Calculated properties

AlAs₃GaIn (space group No. 43) | GFN1-xTB (tight binding) | shear modulus (Hill average) 20.58 GPa | Young's modulus (Hill average) 55.12 GPa | highest zone-centre vibration of the computed cell 370.5 cm⁻¹ | energy relative to the Cm order 5.569 meV/atom
Bi₂Ge₂STe₄ (space group No. 8) | PET-OMAD-S (machine-learned potential) | lowest optical phonon at the zone centre (negative if imaginary) -152.2 cm⁻¹
K2NiF4-type HfO₄Sr₂ | DFT (LDA) | volume 15 Å³ per atom
CN₃Ti₄ (space group No. 65), (001) in-plane biaxial strain of -2% | DFT-r2SCAN | volume 9 Å³ per atom
Li3V3NbO8 (space group C2/m), -3% biaxial strain in the (001) plane | DFT-PBE | density of states within about 0.4 eV of the Fermi level 0.428 states/eV per atom | spin polarisation near the Fermi level 13.80 % | largest spin moment on one atom 1.337 μB
MoO₆W (space group No. 103) | DFT-PBEsol (remark: doubtful) | electron effective mass 0.24 electron masses
Ag₂CuNbO₄ (space group No. 187), constrained to the Na₂CuNbO₄ lattice | DFT-PBE (remark: doubtful) | density of states within about 0.2 eV of the Fermi level 0.280 states/eV per atom
cuprite Cu₂O | HSE06+D3(BJ) | calculated smallest direct gap 2.111 eV; vs measured: band gap = 2.1 eV (cuprite)
CaSrNF (space group R3m), +1% biaxial strain in the (0001) plane, other dimensions held | DFT-r2SCAN | energy relative to the unstrained cell 1.597 meV/atom | mean in-plane stress, positive in tension 1.728 GPa
O₄SiZn₂ (space group No. 121) | PBE+U | calculated band gap 2.8 eV; vs measured: O4SiZn2 (willemite, R-3): band gap = 5.4 eV
Mg₂ScTa (space group No. 25) | DFT (LDA) | formation energy 0.3 eV per atom
BiScSTe2, sheet, +2% biaxial strain in its plane | DFT-PBE (remark: doubtful) | ionization energy 6.0 eV